DFT results

Formula  Case  Theory  Remark  Transition level below conduction band (+1/-1) [eV]
Cl occupying the oxygen site in a-InGaZnO4  parent site O, CN = 3: Ga (1.82 Å), In (2.10 Å), In (2.11 Å)  HSE06 (relaxed in HSE06)  a learned potential made the glass; not checked against measurements; one site in one model  -0.71